Formula	Symmetry	System	Theory	Remark	Result
(10-10) Ga6CuNi3 surface	P3m1	nonmagnetic calculation	r²SCAN	-	surface energy per unit area 1.36 J/m^2
NbHfB4	R-3m	-	r²SCAN	-	crystal density 8.80 g/cm^3; E_coh 7.13 eV atom⁻¹; density of states at the Fermi energy 0.094 per eV per atom
(010) Sc2Ba2O5 surface	Pbam	-	r²SCAN	-	VBM depth below vacuum 4.56 eV
Cd6InO8	Fm-3m	-	r²SCAN	-	incompressibility 129 GPa
Mo2O5	C2/m	-	r²SCAN+U	-	crystal density 4.68 g/cm^3; formation energy ΔE_cp relative to the most competing phases 42 meV atom⁻¹
(112) Be2Ni5Ta surface	P4/mmm	-	PET-MAD, on structures that it relaxed and DFT didn't	on (112), nearest to Ni	dissociative adsorption barrier of gas-phase N2 (MLIP, on MLIP-relaxed structures) 0.28 eV; activation energy for N2* dissociation (ML potential energies and geometries) 0.72 eV; E_TS for N2 dissociation (relaxed and evaluated with an ML potential) 0.28 eV; machine-learned force field (MLFF) energy of side-by-side N2 dissociation products at MLFF-optimized geometries -0.36 eV
ZnMg3O4	Pm-3m	-	HSE06	-	HSE06 Fermi surface complexity factor for electrons 1; effective mass m* of electrons along the axis of smallest mass from the HSE06 hybrid functional 0.31 m0; maximum eigenvalue of the electron effective mass tensor at the HSE06 level 0.31 m0; assured electron complexity factor (HSE06) 1; assured m*_DOS,e (HSE06) 0.30 m0; minimum vertical separation between the two lowest conduction bands near the CBM (HSE06, up to 5 eV) 3.91 eV
Ti2HfO6	Pbcn	-	HSE06	-	mean atomic volume 10.4 Å³/atom
VSe2	Pnnm	-	r²SCAN+rVV10	-	rigidity modulus 46 GPa; Young's modulus of elasticity 116 GPa
Nb15FeLaSr7O48	P1	-	r²SCAN	-	ΔH_f -3.07 eV atom⁻¹
TiPtMg2Cs2Sb2O12	P312	-	r²SCAN	-	degree of elongation of the equilibrium particle shape 1; equilibrium crystal shape (ECS) flatness 2.66; area fraction of the dominant facet family in the Wulff shape 53 %; ⟨γ⟩_Wulff 0.56 J/m^2; formation energy at a particle size of 5 nm -1.983 eV atom⁻¹; sphericity of the equilibrium crystal shape 0.78
(110) PtZn6O8 surface	Fm-3m	-	r²SCAN	-	surface energy per unit area 1.24 J/m^2